| compound | space group | case | lab value | functional | remark | result |
|---|---|---|---|---|---|---|
| orthorhombic Fe6GaGe (iron gallium germanide) | Amm2 | - | - | r²SCAN | - | total magnetic moment per atom 1.82 μ_B/atom |
| hcp titanium | - | - | a = 2.95, c = 4.68 Å (cph) | r²SCAN | - | cell parameter a 2.936 Å; length of lattice vector c 4.635 Å |
| monoclinic H2Ti6O13 | C2/m | neutral point defect V_O (site 6 of 7), 42-atom supercell, elemental reference states | - | r²SCAN+D3(BJ) | doubtful: it includes the strain energy of another functional's geometry | ΔE_f 5.71 eV |
| triclinic KCr3O8 (potassium chromium oxide) | P-1 | neutral point defect V_O (site 2 of 3), supercell size: 36 atoms | - | SCAN+rVV10 | - | total spin magnetic moment of the cell 11 μB; largest atomic spin magnetic moment 2.736 μB |
| FeAl2Cd4 | C2/m | - | - | mBEEF | - | total magnetic moment per atom 0.26 μ_B/atom |
| rhombohedral CrAlF6 (chromium aluminum fluoride) | R-3 | (11-20) slab, film thickness 9.9 Å | - | GGA-PBEsol | - | EA 6.48 eV |
| Ba2HgPSb | P21/m | (100) surface, 7.6 Å film | - | TASK | - | ionization potential (IP) 2.68 eV |
| orthorhombic Fr2Se3 (francium selenide) | Cmc21 | (1 1 0) slab, film thickness 19.5 Å | - | GGA-PBEsol | - | ionization potential (IP) 3.73 eV |
| monoclinic CdAl4AsP3S | Pm | - | - | r²SCAN | - | orientationally averaged effective hole mass (harmonic average) 0.426 m_e; median photon energy of the optical transitions 5.293 eV; enthalpy of mixing ΔH_mix from the R3m end members CdAl4P4S and CdAl4As4S 2.278 meV atom⁻¹ |
| Ba2CePtO6 | Fm-3m | neutral Ce vacancy, 40-atom cell | - | r²SCAN | doubtful | total spin magnetic moment of the cell 4 μB |
| tetragonal Ca-Pd-In compound Ca2PdIn | P4/mmm | (1 1 0) slab, film thickness 5.0 Å | - | r²SCAN+SOC | - | work function Φ 3.03 eV |
| tetragonal Ta-Ir-Au compound Ta2Ir2Au | P4/mbm | - | - | GGA-PBEsol | - | elastic stiffness coefficient c33 410.4 GPa; elastic stiffness coefficient c44 95.32 GPa; polycrystalline Poisson's ratio ν (Hill average) 0.371 |
| orthorhombic beryllium silicon nitride | Pna21 | point defect Co_Si, substitution level 1/8 | - | HSE | doubtful: the cell isn't fully relaxed | calculated width of the largest electronic gap close to E_F 2.599 eV; calculated electronic gap between occupied and empty levels 1.936 eV; total spin magnetic moment of the cell 1 μB; largest atomic spin magnetic moment 0.962 μB |
| fluorite-type purple plague | - | point defect Ru_Au, substitution level 1/8 | - | r²SCAN | - | density of states N(E) averaged over approximately E_F ± 0.4 eV 0.343 states/eV per atom |
| Ti4N3 | Cmmm | Mo substituting for Ti (5-fold site), 1 in 16 | - | HSE | - | energy of substitution 2.64 eV |
| monoclinic In2Ga2S3Se3 | C2 | neutral point defect V_Se (site 1 of 2), supercell size: 30 atoms | - | LDA | - | calculated electronic gap between occupied and empty levels 0.000 eV |
| trigonal MgSnCoF6 (magnesium tin cobalt fluoride) | P312 | (11-20) slab, film thickness 10.6 Å | - | HSE | - | EA 2.29 eV |
| triclinic HfSnS2SeTe | P1 | - | - | r²SCAN+D3(BJ) | - | V/N 26.3 A^3/atom |
| triclinic Pt-Pd compound Pt3Pd7 | P-1 | - | - | r²SCAN | - | density of states N(E) averaged over approximately E_F ± 0.4 eV 1.593 states/eV per atom |
| orthorhombic Fe-Ru-Zn compound FeRu3Zn12 | Amm2 | - | - | GGA-PBEsol | - | D_calc 9.035 g/cm3; average nearest-neighbor distance 2.601 Å; cell parameter a 5.237 Å; b lattice parameter 5.238 Å; length of lattice vector c 15.32 Å; mean Ru–neighbor distance (12 nearest neighbors) 2.655 Å |
| triclinic La2Cu2P3 (lanthanum copper phosphide) | P-1 | point defect C_P (8-fold site), substitution level 1/12 | - | LDA | - | density of states N(E) averaged over approximately E_F ± 0.4 eV 0.285 states/eV per atom |
| MgAgCu2 | I-4m2 | (100) surface, 7.7 Å film | - | HSE | - | work function Φ 3.93 eV |
| 9R-barium ruthenate | - | point defect Zn_Ru (site 2 of 2), substitution level 1/6 | - | optPBE-vdW | - | density of states N(E) averaged over approximately E_F ± 0.4 eV 0.612 states/eV per atom |
| orthorhombic cesium metavanadate (CsVO3) | Pbcm | (0 1 0) slab, film thickness 6.1 Å | - | HSEsol | - | ionization potential (IP) 7.03 eV |
| orthorhombic YSc2GaO (yttrium scandium gallium oxide) | Cmcm | - | - | MACE-MPA-0 (machine-learned potential) | - | V/N 18.3 A^3/atom |
| La2Au3Cu | Pmm2 | neutral Cu vacancy, 24-atom cell, from the pure elements | - | HSE | doubtful: it includes the strain energy of another functional's geometry | ΔE_f 0.54 eV |
| SnGe11Si4 | P1 | neutral Ge vacancy (site 11 of 11), 32-atom cell, from the pure elements | - | GGA-PBEsol | - | ΔE_f 2.57 eV |
| Sr2MgAl7 | P-4m2 | Si substituting for Al (site 3 of 5), 1 in 28 | - | GGA-PBEsol | - | density of states N(E) averaged over approximately E_F ± 0.4 eV 0.285 states/eV per atom |
| tetragonal SrTaNO2 | I4cm | point defect C_N, substitution level 1/8 | - | LDA | - | total spin magnetic moment of the cell 1 μB; largest atomic spin magnetic moment 0.495 μB |
| trigonal IrGe4 (iridium germanide) | P3121 | point defect Sc_Ir, substitution level 1/6 | - | GGA-PBEsol | - | density of states N(E) averaged over approximately E_F ± 0.4 eV 0.320 states/eV per atom |
| monoclinic TeAsI | P21/m | sheet, layer number N = 1 | - | rVV10 | - | ionization potential (IP) 5.67 eV |
| Fe4CoAl2 | R-3m | - | - | PBEsol+DMFT | - | largest paramagnetic-state d-shell local moment at long times 1.844 μB; maximum instantaneous local moment of a d shell 2.345 μB |